## IrCuZnGa [I-4m2]
r2SCAN meta-GGA results
elastic constant (C11): 237 GPa
elastic constant (C12): 149 GPa
elastic constant (C13): 166 GPa
elastic constant (C33): 236 GPa
elastic constant (C44): 69.8 GPa
elastic constant (C66): 110 GPa

## Al2Au3Ti4 [C2/m, monoclinic]
r2SCAN meta-GGA results
elastic constant (C46): -0.4 GPa

## FeNbO3F [P21/m]
r2SCAN+U results
elastic constant (C46): 0.1 GPa

## CsZn2(BO3)Cl2 [R32]
r2SCAN meta-GGA results
elastic constant (C11): 90.3 GPa
elastic constant (C12): 38.2 GPa
elastic constant (C13): 22.6 GPa
elastic constant (C33): 32.8 GPa
elastic constant (C44): 7.0 GPa
elastic constant (C14): 4.2 GPa